Simulation summary

| Crystal | Symmetry | System | Theory | Remark | Result |
|---|---|---|---|---|---|
| Si3N4/Al0.25Ga0.75N (polar faces) | - | Si atom (bonded to 1 H at 1.42 Å and 3 N at 1.76 to 1.79 Å; 2.7 Å from the defect's centre; 2.2 Å into the amorphous Si3N4 from the interface at the metal face (0001) of Al0.25Ga0.75N) at interstitial H (charge -1; 0.9 Å into the amorphous Si3N4 from the interface at the metal face (0001) of Al0.25Ga0.75N) in a stack | PBEsol ΔSCF on HSE06 geometries | atoms' shifts narrowly missed their lab check; one small model of the interface; a bond of the stack has broken; the frozen core made Si's shifts 12% too large in test molecules | core-level Si 2p binding-energy shift (relative to the mean line inside the amorphous Si3N4 without the defect) -1.23 eV; initial-state part of the Si 2p shift (relative to the mean line inside the amorphous Si3N4 without the defect) -1.18 eV; final-state (screening) part of the Si 2p shift (relative to the mean line inside the amorphous Si3N4 without the defect) -0.05 eV |
| 4H-SiC | - | Fe at an interstitial site (Fe_{i}), 4H polytype, charge +2, atom: Si with 4 C at 1.79 to 1.96 Å and 1 Fe at 2.11 Å, 2.1 Å from the defect | r2SCAN ΔSCF | such values missed their lab check; the frozen core may make Si's shifts 10 to 20% too large | core-level Si 2p binding-energy shift (relative to the same site in the perfect crystal) 1.24 eV; core-level Si 2p binding-energy shift (relative to the mean over Si's sites in the perfect crystal) 1.26 eV; initial-state part of the Si 2p shift (relative to the same site in the perfect crystal) 1.36 eV; final-state (screening) part of the Si 2p shift (relative to the same site in the perfect crystal) -0.12 eV |
| Si0.5Ge0.5 grown pseudomorphically on Si(001) | - | Si atom (bonded to 4 Si at 2.34 to 2.36 Å; 3.9 Å from the defect's centre; 3.4 Å into the Si from the interface) at a Si vacancy (charge 0; 3.4 Å into the Si from the interface) in a stack | r2SCAN ΔSCF on HSE06 geometries | atoms' shifts narrowly missed their lab check; one small model of the interface; the frozen core made Si's shifts 12% too large in test molecules; includes this model's interface dipole | core-level Si 2p binding-energy shift (relative to the mean line inside the Si0.5Ge0.5 without the defect) -0.19 eV |
| HfSiO4 | I41/amd | Bi on Hf's site, charge -1, atom: Si with 4 O at 1.61 to 1.63 Å, 3.0 Å from the defect | PBEsol ΔSCF on r2SCAN geometries | such values missed their lab check; the frozen core may make Si's shifts 10 to 20% too large | core-level Si 2p binding-energy shift (relative to the perfect crystal) -0.48 eV |
| nitrided SiO2 layer on (001)-oriented Si | - | Si atom (bonded to 1 O at 1.67 Å, 1 N at 1.71 Å and 2 Si at 2.34 Å; bonded to the added N; 1.2 Å into the Si from the interface) at a regular Si-Si bond with added NH (charge 0; 0.8 Å into the Si from the interface) in a stack | r2SCAN ΔSCF on HSE06 geometries | atoms' shifts narrowly missed their lab check; one small model of the interface; the frozen core made Si's shifts 12% too large in test molecules | core-level Si 2p binding-energy shift (relative to the same atom without the defect) 0.35 eV |
| ordered Hf0.5Zr0.5O2 | Pc, No. 7 | complex formed by a Si-on-Hf substitution and a Ta-on-Hf substitution (Si_{Hf}–Ta_{Hf}), polar orthorhombic phase, Hf and Zr in alternate (001) planes, charge +1, atom: Si with 4 O at 1.65 to 1.70 Å, part of the defect | HSE06 ΔSCF on r2SCAN geometries | such values missed their lab check; the frozen core may make Si's shifts 10 to 20% too large | core-level Si 2p binding-energy shift (relative to Si on Hf's site at charge 0) -0.05 eV |
| amorphous SiO2 on amorphous InGaZnO4 (model 2) | - | Si atom (bonded to 1 F at 1.58 Å and 3 O at 1.62 to 1.64 Å; bonded to the added F; 0.9 Å into the amorphous SiO2 from the interface) at an O vacancy with added 2 F (charge 0; at the interface) in a stack | PBEsol ΔSCF on HSE06 geometries | atoms' shifts narrowly missed their lab check; one small model of the interface; the frozen core made Si's shifts 12% too large in test molecules | core-level Si 2p binding-energy shift (relative to the mean line inside the amorphous SiO2 without the defect) 0.28 eV; initial-state part of the Si 2p shift (relative to the mean line inside the amorphous SiO2 without the defect) 0.44 eV; final-state (screening) part of the Si 2p shift (relative to the mean line inside the amorphous SiO2 without the defect) -0.16 eV |
| h-BN | P63/mmc | Si on B's site next to interstitial H, at the measured lattice, charge 0, atom: Si with 1 H at 1.44 Å and 3 N at 1.68 Å, part of the defect | r2SCAN ΔSCF | such values missed their lab check; the frozen core may make Si's shifts 10 to 20% too large | core-level Si 2p binding-energy shift (relative to Si on B's site at charge +1) -2.19 eV; initial-state part of the Si 2p shift (relative to Si on B's site at charge +1) -2.29 eV; final-state (screening) part of the Si 2p shift (relative to Si on B's site at charge +1) 0.10 eV |
| Si0.75Ge0.25(001)/SiO2 heterostructure with the Si0.75Ge0.25 epitaxially strained to Si | - | Si atom (bonded to 3 Si at 2.33 to 2.34 Å and 1 Ge at 2.39 Å; 2.9 Å from the defect's centre; 7.8 Å into the Si0.75Ge0.25 from the interface) at interstitial H (charge +1; 8.1 Å into the Si0.75Ge0.25 from the interface) in a stack | PBEsol ΔSCF on HSE06 geometries | atoms' shifts narrowly missed their lab check; one small model of the interface; the alloy is an ordered stand-in; the frozen core made Si's shifts 12% too large in test molecules | core-level Si 2p binding-energy shift (relative to the same atom without the defect) 0.29 eV; initial-state part of the Si 2p shift (relative to the same atom without the defect) 0.30 eV; final-state (screening) part of the Si 2p shift (relative to the same atom without the defect) -0.01 eV |
| amorphous Al2O3 on an amorphous SiO2 substrate | - | Si atom (bonded to 1 H at 1.48 Å and 3 O at 1.58 to 1.66 Å; bonded to the added H; 0.2 Å into the amorphous Al2O3 from the interface) at an O vacancy with added 2 H (charge 0; 0.8 Å into the amorphous Al2O3 from the interface) in a stack | PBEsol ΔSCF on HSE06 geometries | atoms' shifts narrowly missed their lab check; one small model of the interface; the frozen core made Si's shifts 12% too large in test molecules | core-level Si 2p binding-energy shift (relative to the same atom without the defect) 0.19 eV; initial-state part of the Si 2p shift (relative to the same atom without the defect) 0.37 eV; final-state (screening) part of the Si 2p shift (relative to the same atom without the defect) -0.18 eV |
| HfO2/SiO2 bilayer on (001)-oriented Si0.75Ge0.25 epitaxially strained to the Si lattice | - | Si atom (bonded to 3 Si at 2.36 to 2.39 Å and 1 Ge at 2.48 Å; 3.7 Å from the defect's centre; 7.4 Å into the Si0.75Ge0.25 from the Si0.75Ge0.25/SiO2 interface at the channel's upper face) at a Si vacancy (charge -1; spin moment 1 μB; 7.3 Å into the Si0.75Ge0.25 from the Si0.75Ge0.25/SiO2 interface at the channel's upper face) in a stack | HSE06 ΔSCF | atoms' shifts narrowly missed their lab check; one small model of the interface; the alloy is an ordered stand-in; the mean of any spin-split line; the frozen core made Si's shifts 12% too large in test molecules | core-level Si 2p binding-energy shift (relative to the same atom without the defect) -0.40 eV |
| HfO2/SiO2 bilayer on (001)-oriented Si0.5Ge0.5 epitaxially strained to the Si lattice | - | Si atom (bonded to 2 O at 1.64 to 1.66 Å, 1 Si at 2.31 Å and 1 Ge at 2.33 Å; bonded to the added O; 0.8 Å into the Si0.5Ge0.5 from the Si0.5Ge0.5/SiO2 interface at the channel's upper face) at a Si dangling bond (backed by one Ge, one O and one Si) with added OH (charge 0; 0.2 Å into the amorphous SiO2 from the Si0.5Ge0.5/SiO2 interface at the channel's upper face) in a stack | PBEsol ΔSCF on HSE06 geometries | atoms' shifts narrowly missed their lab check; one small model of the interface; the alloy is an ordered stand-in; the frozen core made Si's shifts 12% too large in test molecules | core-level Si 2p binding-energy shift (relative to the mean line inside the Si0.5Ge0.5 without the defect) 1.30 eV; initial-state part of the Si 2p shift (relative to the mean line inside the Si0.5Ge0.5 without the defect) 0.54 eV; final-state (screening) part of the Si 2p shift (relative to the mean line inside the Si0.5Ge0.5 without the defect) 0.76 eV |
| hexagonal La2O3 | - | complex formed by a Si-on-La substitution and H at an interstitial site (Si_{La}–H_{i}), charge -2, atom: Si with 3 O at 1.71 to 1.81 Å and 1 La at 3.22 Å, part of the defect | HSE06 ΔSCF on r2SCAN geometries | such values missed their lab check; the frozen core may make Si's shifts 10 to 20% too large | core-level Si 2p binding-energy shift (relative to Si on La's site at charge +1) -1.74 eV |
| SiO2/4H-SiC(1-100) stack | - | Si atom (bonded to 4 O at 1.57 to 1.71 Å; 3.2 Å from the defect's centre; 2.0 Å into the amorphous SiO2 from the interface) at a Si dangling bond (backed by three C) (charge +1; 0.6 Å into the 4H-SiC from the interface) in a stack | PBEsol ΔSCF on HSE06 geometries | atoms' shifts narrowly missed their lab check; one small model of the interface; the frozen core made Si's shifts 12% too large in test molecules; includes this model's interface dipole | core-level Si 2p binding-energy shift (relative to the mean line inside the 4H-SiC without the defect) 3.03 eV; initial-state part of the Si 2p shift (relative to the mean line inside the 4H-SiC without the defect) 1.97 eV; final-state (screening) part of the Si 2p shift (relative to the mean line inside the 4H-SiC without the defect) 1.06 eV |
| cubic GaAs | - | complex formed by a Si-on-As substitution and a Si-on-Ga substitution (Si_{As}–Si_{Ga}), charge 0, atom: Si with 1 Si at 2.34 Å and 3 Ga at 2.40 Å, part of the defect | HSE06 ΔSCF on r2SCAN geometries | such values missed their lab check; one k-point can split like atoms by about 0.3 eV; the frozen core may make Si's shifts 10 to 20% too large | core-level Si 2p binding-energy shift (relative to Si on Ga's site at charge +1) -2.42 eV |
| HfO2/SiO2/Si(001) | - | Si atom (bonded to 4 O at 1.61 to 1.64 Å; bonded to the added O; 2.6 Å into the amorphous SiO2 from the Si/SiO2 interface at the channel's upper face) at interstitial O (charge 0; 1.4 Å into the amorphous SiO2 from the Si/SiO2 interface at the channel's upper face) in a stack | HSE06 ΔSCF | atoms' shifts narrowly missed their lab check; one small model of the interface; atoms move off their sites; the frozen core made Si's shifts 12% too large in test molecules | core-level Si 2p binding-energy shift (relative to the same atom without the defect) -0.08 eV |
| wurtzite AlN | - | complex formed by a Hf-on-Al substitution and a Si-on-Al substitution (Hf_{Al}–Si_{Al}), charge 0, atom: Si with 4 N at 1.82 to 2.10 Å, part of the defect | r2SCAN ΔSCF | such values missed their lab check; the frozen core may make Si's shifts 10 to 20% too large | core-level Si 2p binding-energy shift (relative to Si on Al's site at charge +1) -1.83 eV; initial-state part of the Si 2p shift (relative to Si on Al's site at charge +1) -1.34 eV; final-state (screening) part of the Si 2p shift (relative to Si on Al's site at charge +1) -0.49 eV |
| zincblende Si0.5Ge0.5 | F-43m, No. 216 | Cu-on-Si substitution (Cu_{Si}), an ordered alloy, charge -1, atom: Si with 4 Ge at 2.37 to 2.41 Å, 3.9 Å from the defect | HSE06 ΔSCF on r2SCAN geometries | such values missed their lab check; the ground state's spin is unsure; one k-point can split like atoms by about 0.3 eV; the frozen core may make Si's shifts 10 to 20% too large | core-level Si 2p binding-energy shift (relative to the perfect crystal) -0.46 eV |
| zircon (ZrSiO4) | - | complex formed by a F-on-O substitution and a La-on-Zr substitution (F_{O}–La_{Zr}), charge 0, atom: Si with 3 O at 1.59 Å and 1 F at 1.65 Å, 1.7 Å from the defect | HSE06 ΔSCF on r2SCAN geometries | such values missed their lab check; the frozen core may make Si's shifts 10 to 20% too large | core-level Si 2p binding-energy shift (relative to the perfect crystal) 0.97 eV |
| Si2N2O-covered Si(001) | - | Si atom (bonded to 1 O at 1.67 Å, 2 N at 1.73 to 1.77 Å and 1 Si at 2.36 Å; 1.3 Å from the defect's centre; 1.1 Å into the amorphous Si2N2O from the interface) at an O vacancy (charge 0; 0.5 Å into the amorphous Si2N2O from the interface) in a stack | PBEsol ΔSCF on HSE06 geometries | atoms' shifts narrowly missed their lab check; one small model of the interface; the frozen core made Si's shifts 12% too large in test molecules; includes this model's interface dipole | core-level Si 2p binding-energy shift (relative to the mean line inside the Si without the defect) 2.10 eV; initial-state part of the Si 2p shift (relative to the mean line inside the Si without the defect) 1.14 eV; final-state (screening) part of the Si 2p shift (relative to the mean line inside the Si without the defect) 0.96 eV |
| coherently strained Si on Si0.75Ge0.25(001) | - | Si atom (bonded to 4 Si at 2.36 to 2.37 Å; 4.1 Å from the defect's centre; 0.7 Å into the Si from the interface) at interstitial H (charge +1; 1.3 Å into the Si from the interface) in a stack | r2SCAN ΔSCF on HSE06 geometries | atoms' shifts narrowly missed their lab check; one small model of the interface; the frozen core made Si's shifts 12% too large in test molecules; includes this model's interface dipole | core-level Si 2p binding-energy shift (relative to the mean line inside the Si0.75Ge0.25 without the defect) 0.29 eV |